1. Cu<sub>7</sub>SrO<sub>12</sub> (Im-3), neutral copper vacancy (4-fold site), 40-atom cell, from the pure elements: MACE-MPA-0 (machine-learned potential) defect formation enthalpy ΔH<sub>f</sub> 4.57 eV
2. stannite Cu2CdSiTe4 (I-42m), Se substituting for Cu, 1 in 8: optPBE-vdW net magnetic moment of the simulation cell (spin only) 0.986 μ_B, largest atomic spin magnetic moment 0.211 μ_B
3. KAs<sub>4</sub>O<sub>6</sub>Br (P6/mmm), neutral native bromine interstitial, 36-atom cell: HISS calculated widest gap in the density of states around E<sub>F</sub> 2.667 eV, calculated E<sub>LUMO</sub> − E<sub>HOMO</sub> 2.053 eV, net magnetic moment of the simulation cell (spin only) 1 μ_B, largest atomic spin magnetic moment 0.410 μ_B
4. Al<sub>4</sub>GaScN<sub>6</sub> (P3m1): DFT-LDA calculated widest gap in the density of states around E<sub>F</sub> 2.736 eV, calculated E<sub>LUMO</sub> − E<sub>HOMO</sub> 2.736 eV
5. CoTa<sub>2</sub>(100) surface (I4/mcm), 12.1 Å film: DFT (PBEsol) specific surface energy 3.23 J m-2
6. TaWMoP3 (R3), Ti substituting for Ta, 1 in 4: DFT-LDA (remark: doubtful: it includes the strain energy of another functional's geometry) substitution energy -0.75 eV
7. Bi<sub>2</sub>LuO<sub>4</sub>At (P4/mmm), substitutional magnesium on the bismuth site, 1 in 8: DFT (PBEsol) substitution energy -1.44 eV
8. Pt<sub>3</sub>TeS<sub>5</sub> (Cm), sheet, 1 layer: r2SCAN+D3(BJ) E<sub>form</sub> -0.38 eV/atom
9. NiFe<sub>2</sub>Mn (I4/mmm): MEAM (force field) C44 71.91 GPa, Voigt-Reuss-Hill Poisson ratio ν<sub>VRH</sub> 0.363, polycrystalline P-wave velocity 5.276 km/s, transverse acoustic velocity v<sub>T</sub> in polycrystalline form 2.448 km/s, θ<sub>D</sub> from the mean sound velocity 360.4 K
10. RhV<sub>3</sub>Ta<sub>2</sub> (P6<sub>3</sub>/mmc), substitutional hafnium on the tantalum site, 1 in 12: r2SCAN+SOC substitution energy -0.12 eV
11. CoNi, (001) film, about 8 Å thick ({10-11} on the underlying hexagonal axes), with Fe for the outermost Co: r2SCAN meta-GGA calculated bandgap energy 0.00 eV
12. Cd4HgSeTe4 (Cm), V substituting for Cd (site 4 of 4), 1 in 12: HSE06 hybrid DFT calculated E<sub>LUMO</sub> − E<sub>HOMO</sub> 0.495 eV, net magnetic moment of the simulation cell (spin only) 3 μ_B, largest atomic spin magnetic moment 2.603 μ_B
13. NiCoLa<sub>2</sub>O<sub>6</sub>(11-20) surface (R-3), 5.4 Å film: HSE06 hybrid DFT (remark: doubtful) E<sub>vac</sub> − E<sub>VBM</sub> 6.52 eV
14. TaZrC<sub>2</sub>(101) surface (P4/nmm), 9.1 Å film: HLE17 (remark: doubtful: the run may have ended in a false, metastable or unconverged electronic or spin state) WF 4.25 eV
15. VNa<sub>2</sub>KSe<sub>4</sub> (I-42m): BEEF-vdW (remark: doubtful: it includes the strain energy of another functional's geometry) E<sub>form</sub> -0.97 eV/atom
16. V<sub>2</sub>ZrTe<sub>6</sub> (C2/m), sheet, 2 layers: r2SCAN+D3(BJ) (remark: doubtful: the cells may differ in a second way, such as a distortion that only some of them made, so their differences needn't come from the stated change) magnetic moment 0.32 μB/atom